Calculations on a substrate-free film of 2 cation layers cut parallel to (0001) from a wurtzite-type AlN crystal (P63mc) (cell: 2×2, cell area: 33 Å², adsorbates per cell: 3 × (F⁻ on positive face + H⁺ on negative face)) with r²SCAN+rVV10 (remark: not checked against measurements) yield an avg. N bond length (N CN = 4, negative polar face) of 1.93 angstrom and a mean atoms-in-molecules (AIM) charge per N atom bonded to 4 cations at the negative (P−) polar face of -2.40 e.